{"compound": "Ir_6/α-MoO3(010) (clean surface)", "system": "lowest total energy among the structures sampled, no cluster-surface reaction", "method": "r2SCAN+rVV10", "remark": "this method missed its lab check; includes a change of depth between the clusters", "E_3 + E_3 − E_N (adsorbed clusters, N the total number of atoms) [eV]": 1.93}